Simulation summary

| Formula | Space group | Theory | Remark | Result |
|---|---|---|---|---|
| monoclinic Zn3CdHgSeTe4 | Pm, monoclinic | Stillinger-Weber (force field) | - | Hill shear modulus 20.83 GPa; modulus of elasticity (Hill average) 55.21 GPa; highest Γ-point phonon frequency of the simulation cell 293.1 cm^-1; mixing energy relative to Cd4HgSeTe4 and Zn4HgSeTe4 in the R3m structure 15.00 meV/atom; Voigt-Reuss-Hill Poisson ratio ν_VRH 0.326; longitudinal sound velocity vl (polycrystalline) 3.588 km s⁻¹ |
| tetragonal RhCo | I41/amd, tetragonal | r²SCAN | doubtful | Hill shear modulus 94.50 GPa; modulus of elasticity (Hill average) 248.3 GPa; C11 297.7 GPa; C12 217.7 GPa; C13 166.4 GPa; C33 309.0 GPa |